First-principles data

formula  system  functional  remark  lower bound on the orders of magnitude by which uptake is faster on W(110) than on SiOCH at 150 °C  maximum log10 ratio of uptake rates, W(110) over SiOCH, at 150 °C (upper bound)
clean W(110) vs. SiOCH modelled as methylated a-SiO<sub>2</sub> with 2.8 Si-CH<sub>3</sub>/nm² and 1.4 OH/nm²  initial uptake of bis(ethylcyclopentadienyl)ruthenium after the inhibitor butanal (100 Pa; a full layer wherever it stays), precursor at 10 Pa  transition-state theory on optB88-vdW//r2SCAN+rVV10 (no better than guessing on published processes)  r2SCAN+rVV10 missed its lab check on sticking probabilities; first steps on ideal surfaces, not a film's selectivity; one patch of a glass that a learned potential made; the limits are for a further step that takes 1 s or no time; the slab may have a lower form; this approach missed its lab check on selectivity; uptake on SiOCH may be too high; uptake on W(110) may be too high  -6.3  -2.6